[PBE] GeS, atomically thin sheet, +1.5% uniaxial strain along the shortest lattice vector: IP = 5.1 eV